Computed values

At the r²SCAN+rVV10 level, monoclinic Ga$_{2}$InN$_{3}$ (#9) shows a bulk modulus of 178 GPa. According to DD-r²SCANH with spin-orbit coupling, monoclinic KO$_{6}$VW (#9) has a calculated band gap of 4.50 eV. According to r2SCAN, orthorhombic B$_{6}$Cr$_{2}$Ir (#63) has a shear modulus of 250 GPa and a Young's modulus of 587 GPa. At the Boltzmann equation in r²SCAN level, delafossite AlCuO$_{2}$ (#166) (temperature: 300) shows a mean width of the phonons, as a share of their frequency, at 300 K by the Boltzmann equation in r2SCAN of 1.76 % and a share of the lattice thermal conductivity that is tunnelling between modes at 300 K by the Boltzmann equation in r2SCAN of 0.25 %. At the derived from strained cells' stresses (r²SCAN) level, trigonal CsSbSn (#156) (temperature: 600, bands: hse06, carriers: holes, doping: 19) shows a speed of longitudinal sound of 2.8 km/s. According to r2SCAN, triclinic AlAs$_{3}$KLiNa$_{4}$ (#2) has an energy above competing phases of 50 meV/atom. At the r2SCAN level, cubic ordered BeTe$_{0.75}$Se$_{0.25}$ (#215) shows a calculated least direct gap of 2.37 eV. At the Boltzmann equation in PET-OMat, on a structure that the potential relaxed and DFT didn't level, rhombohedral MoNaO$_{4}$RbSc (#160) (temperature: 300) shows a share of the lattice thermal conductivity that is tunnelling between modes at 300 K by the Boltzmann equation in a learned potential of 4.25 %, a share of the heat-carrying phonons' scattering that is by four-phonon collisions at 300 K by the Boltzmann equation in a learned potential of 11.4 %, a free path beyond which half of the heat is carried at 300 K by the Boltzmann equation in a learned potential of 12.1 nm, a lattice thermal conductivity along a at 300 K by the Boltzmann equation in a learned potential of 8.32 W/(m K), a lattice thermal conductivity along b at 300 K by the Boltzmann equation in a learned potential of 8.32 W/(m K) and a lattice thermal conductivity along c at 300 K by the Boltzmann equation in a learned potential of 2.55 W/(m K).